Calculated properties

## tetragonal TaZnSi2 in P4/mmm, no. 123
MS1 results
density of states within about 0.2 eV of the Fermi energy: 0.628 states/eV per atom

## tetragonal TaNi2Cu in P4/mmm, no. 123
HSE06 results
density of states within about 0.2 eV of the Fermi energy: 0.655 states/eV per atom
average electron speed at the Fermi level: 3.572 10⁵ m/s

## orthorhombic Sc3NiCu2 in Cmmm, no. 65, under an applied pressure of 4 GPa
v2-sregTM results
density of states within about 0.2 eV of the Fermi energy: 0.667 states/eV per atom

## tetragonal Ti3Mo5 in P4mm, no. 99
PBEsol results
remark: doubtful
density of states within about 0.2 eV of the Fermi energy: 0.973 states/eV per atom

## tetragonal Pd5SiP in P4/mmm, no. 123, lattice parameters set to Ni5SiP values
BLYP results
density of states within about 0.2 eV of the Fermi energy: 0.382 states/eV per atom

## TaCr2Mn in F-43m, +1.2% biaxial strain in the (111) plane
HSE06 results
density of states within about 0.2 eV of the Fermi energy: 0.289 states/eV per atom
average electron speed at the Fermi level: 3.103 10⁵ m/s
total energy per atom referenced to zero strain: 3.518 meV atom⁻¹
mean in-plane stress (negative in compression): 4.053 GPa

## orthorhombic Nb3MoRu2 in Cmmm, no. 65, -1.5% isotropic strain within the (001) plane
r2SCAN results
density of states within about 0.2 eV of the Fermi energy: 0.674 states/eV per atom
total energy per atom referenced to zero strain: 9.633 meV atom⁻¹
mean in-plane stress (negative in compression): -6.144 GPa

## orthorhombic La3Bi2S in Immm, no. 71
HSE06 results
density of states within about 0.2 eV of the Fermi energy: 0.302 states/eV per atom

## rock salt indium phosphide
r2SCAN+SOC results
density of states within about 0.2 eV of the Fermi energy: 0.506 states/eV per atom
average electron speed at the Fermi level: 6.937 10⁵ m/s

## cubic ScIrAg6 in Fm-3m, no. 225, lattice parameters set to ScIrRh6 values
v2-sregTM results
remark: doubtful
density of states within about 0.2 eV of the Fermi energy: 0.497 states/eV per atom

## trigonal HfZr3CN3 in P3m1, no. 156
HSE06 results
density of states within about 0.2 eV of the Fermi energy: 0.221 states/eV per atom

## YCu2Zn3 in P6/mmm
LDA results
density of states within about 0.2 eV of the Fermi energy: 0.456 states/eV per atom